First-principles data

When the recoil ejection of H2O from the surface of bare amorphous HfO2 plus 5.0 HBr/nm² (kick along the outward normal to the group H2O as a whole, which has 1 O-Hf bond to the surface and whose O lies 3.60 Å below the highest atom, 1.19 nm² cell at 0 K) is calculated with r²SCAN (remark: a learned potential made the glass), the length of its O-Hf bond to the surface (before the kick) is 2.22 Å, the mean O-H bond length within the group (before the kick) is 0.99 Å, the total Bader charge of the group (before the kick) is 0.01 e, the Bader charge of the kicked O (before the kick) is -1.37 e and the mean Bader charge of the Hf bonded to it (before the kick) is 2.61 e.

We ran RPBE//rev-vdW-DF2 on the elementary step CH2NH2* + * → CHNH2* + H* on Pt(111) (remark: not checked against measurements) and found that its reaction energy (each species adsorbed separately) is 0.18 eV.

We ran HSE06-D3(BJ)//r2SCAN+rVV10 on the etch step (*N)2(*NH)SiH + HF(g) + HF(g) → (*N)2SiHF···*NH2 + HF(g) (HF adding across the Si-N back bond (to *NH), with a second HF as the proton's relay) on β-Si3N4(0001) with 6.0 Si-H and 6.0 NH per nm² (1.50 nm² cell) (remark: not checked against measurements) and found that its co-adsorption energy of both molecules before reaction (negative if bound) is -0.95 eV, its reaction energy (from the separated reactants to the separated products) is 0.08 eV, its reaction energy (from the separated reactants to the adsorbed products, before desorption) is -0.41 eV and its desorption energy of the gaseous product is 0.50 eV.

When gaseous SbCl2(OSiMe3) (name: dichloro(trimethylsiloxo)antimony) is calculated with CCSD(T)//ωB97X-D3(BJ) (remark: not checked against measurements), the vertical ionization energy is 10.32 eV, the adiabatic ionization energy is 9.30 eV, the adiabatic electron affinity is 1.52 eV and the anion vertical detachment energy is 3.21 eV.

When a (011) slab of titanium monosilicide (Pnma) (FeB-type structure, axes b < c < a, 17.6 Å slab, relaxed in the 1×1 cell, cut between atomic planes 0.62 Å apart, with Si outermost on both sides, for the Si atom 2.29 Å below the outermost atom) is calculated with r²SCAN (remark: r2SCAN probably overstates the clean faces' magnetism), the outward displacement from the bulk site is -0.02 Å, the lateral displacement from the bulk site is 0.03 Å, the Bader charge is -1.35 e, the shortest Si-Si distance is 2.336 Å and the atomic magnetic moment is 0.00 μB.

We ran r2SCAN-D4/SMD//B3LYP-D4 on the aqueous cleavage of the Hf-N bond of HfF3-NH2 (a cluster model of the oxidised surface of a nitride of Hf) by F⁻ (3 further explicit waters, etchant at 1 mol/L, a path on which the metal first binds the new group) (remark: this method missed its lab check; the metal has fewer neighbors than in many solids, so may react far more easily than its film; the metal may hold too few waters; ωB97M-V's barriers on metals are below measured ones) and found that its Gibbs energy barrier at 25 °C (largest rise from the reactants or any minimum reached first) is 49.1 kJ/mol and its log10 of the Eyring rate per bond in s⁻¹ (25 °C, 1 mol/L of etchant) is 4.2.

When a Zn atom (neighbours O at 1.95, 1.97, 2.06 and 2.16 Å; nearest metal Zn at 2.55 Å; 3.5 Å from the defect) at an O vacancy holding one H (charge 0; as H on metal; the missing O was bonded to 1 In and 3 Zn; nearest metals Zn at 1.7 Å, Zn at 2.0 Å, Zn at 2.2 Å, In at 2.7 Å and Zn at 3.2 Å) in non-crystalline In-Zn oxide of metal composition In:Zn = 1:5 is calculated with r²SCAN (remark: not checked against measurements; a learned potential made the glass; the isotropic part lacks core polarization), the isotropic ⁶⁷Zn hyperfine coupling is 23.0 MHz, the principal ⁶⁷Zn hyperfine value (smallest in size) is 17.1 MHz, the principal ⁶⁷Zn hyperfine value (middle in size) is 22.2 MHz and the principal ⁶⁷Zn hyperfine value (largest in size) is 29.6 MHz.

We ran r2SCAN ΔSCF on r2SCAN+rVV10 geometries on a P atom (bonded to 3 O and C) of intact adsorbed BuPO3H2 on amorphous SiO2 bearing 4.1 fluorine atoms per square nanometer (coverage 0.69 per nm²) (remark: its lab check passed, but had no case like this; one small patch, and a learned potential made the glass; the surface is metastable, as it has a lower form) and found that its core-level P 2p3/2 binding energy (from the vacuum level of the adsorbate-free surface, calibrated to one measured line) is 140.92 eV.